Computed values

Task: estimate the DFT-r2SCAN result for the (001) YNiGeSi surface in No. 63 (thickness t = 4.0 Å).
Answer: E_vac − EF 4.38 eV

Q: What does DFT-PBEsol give for a neutral Ga-on-Ti antisite (next to 3 As, 3 Ga and 2 Ti) in Ti10Ga3As3 in P-62m (48-atom cell, from the pure elements)?
A: The formation energy is 1.57 eV.